{"formula": "an isolated pair of neutral Ru and Xe atoms", "case": "lowest electronic state found, positive if the Xe end is positive", "xc": "scalar-relativistic r2SCAN", "electric dipole moment at an internuclear distance of 0.35 Å [D]": -4.27, "electric dipole moment at an internuclear distance of 0.4 Å [D]": -3.61, "electric dipole moment at an internuclear distance of 0.45 Å [D]": -4.02, "electric dipole moment at an internuclear distance of 0.5 Å [D]": -4.00, "electric dipole moment at an internuclear distance of 0.6 Å [D]": 3.17, "electric dipole moment at an internuclear distance of 0.7 Å [D]": 1.54}